Calculations on K2CoCl2F4 [C2/m] with r²SCAN+U yield a maximum spin moment within an atomic sphere of 1.05 Bohr magnetons.

With r2SCAN meta-GGA, we obtain for Mg2ScCr3S8 [R-3m] a maximum spin moment within an atomic sphere of 2.79 Bohr magnetons.

Calculations on MnRhPd2 [P4/mmm] with r2SCAN meta-GGA yield a maximum spin moment within an atomic sphere of 4.06 Bohr magnetons.

Calculations on BaLaCo4P4 [P4/mmm] with r2SCAN meta-GGA yield a maximum spin moment within an atomic sphere of 0.69 Bohr magnetons.

Calculations on K3Re2OBr10 [I422] with r²SCAN+rVV10 yield a maximum spin moment within an atomic sphere of 0.74 Bohr magnetons.

Calculations on NaW2O2Br6 [Imm2] with r²SCAN+U+rVV10 yield a maximum spin moment within an atomic sphere of 0.69 Bohr magnetons.

With r²SCAN+rVV10, we obtain for K3Ac2NpTe6 [C2/m] a maximum spin moment within an atomic sphere of 3.87 Bohr magnetons.

Calculations on MgCoIrSn [F-43m] with r2SCAN meta-GGA yield a maximum spin moment within an atomic sphere of 1.45 Bohr magnetons.

Calculations on AgMg(CO3)2 [P-1] with r2SCAN meta-GGA yield a maximum spin moment within an atomic sphere of 0.48 Bohr magnetons.

Calculations on Cr2Ni5Ir2 [P-1] with r2SCAN meta-GGA yield a maximum spin moment within an atomic sphere of 2.45 Bohr magnetons.

With r2SCAN meta-GGA, we obtain for FePt9Zn2 [P4/mmm] a maximum spin moment within an atomic sphere of 3.54 Bohr magnetons.

Calculations on RbLiGd2S4 [Cmcm] with r2SCAN meta-GGA yield a maximum spin moment within an atomic sphere of 6.97 Bohr magnetons and an energy by which the best altermagnetic configuration is favored over the best non-altermagnetic one of -2.7 meV per magnetic atom.

Calculations on K6Fe2O5 [Cm] with r²SCAN+U yield a maximum spin moment within an atomic sphere of 3.23 Bohr magnetons.

With r2SCAN meta-GGA, we obtain for EuAgScS3 [C2/m] a maximum spin moment within an atomic sphere of 6.77 Bohr magnetons.

Calculations on Ca2BiIrO6 [R-3] with r2SCAN meta-GGA yield a maximum spin moment within an atomic sphere of 0.77 Bohr magnetons.

Calculations on La2Fe3Ni [R-3m] with r2SCAN meta-GGA yield a maximum spin moment within an atomic sphere of 2.71 Bohr magnetons.